{"compound": "AlCa2LiSe4", "space_group": "I-4", "method": "PET-MAD-S 1.6 (machine-learned potential)", "bulk modulus K [GPa]": 35}
{"compound": "Al4AsSb3", "space_group": "I-42m", "method": "r2SCAN", "bulk modulus K [GPa]": 60}